Formula; Symmetry; System; Theory; Remark; Electron affinity [eV]
BSe; Fmm2; sheet, 3 layers; HISS; -; 2.67
CaAg2S2; P-3m1; (11-20) face, film thickness 8.3 Å; TM; -; 3.65
KTlCl4; I4_1/a; (001) face, film thickness 15.1 Å; PBEsol+D3(BJ); -; 5.02
LuScO3; Pnma; (100) face, film thickness 8.4 Å; HSE12; -; 2.17
Si4CGe3; I-42m; (100) surface, 10.5 Å film; r2SCAN+SOC; -; 4.69
In5N2P3; Cm; (010) face, film thickness 7.8 Å; PBEsol; -; 4.39
Ag2SiAs2; I-42d; (110) face, film thickness 14.4 Å; LDA; -; 4.28
N2S3Cl2; P2_1; isolated sheet, number of layers: 3; r2SCAN+D4; doubtful; 4.57
ordered MoS1.5Te0.5; Pmc2_1; isolated sheet, number of layers: 1; rVV10; doubtful; 4.80
Sr2Ca2SbBiO; I4mm; (100) surface, 9.5 Å film; r2SCAN+rVV10; -; 2.57
ordered MoSe1.6Te0.4; -; neutral Te-on-Se antisite (site 4 of 8) in a sheet, 30-site supercell; PBEsol; doubtful; 3.67
GaAlBAs3; Imm2; (100) face, film thickness 3.8 Å; vdW-DF3-opt2; -; 3.88
CaSn2Te3; P-3m1; (11-20) face, film thickness 8.9 Å; PBEsol; -; 3.44
Al2S3; C2/m; (100) face, film thickness 7.4 Å; r2SCAN; -; 4.35
HgZn2Te3; I-4m2; (100) face, film thickness 4.4 Å; PBEsol; -; 3.44
InAl2As3; Cc; (010) face, film thickness 18.5 Å; SOGGA; -; 4.13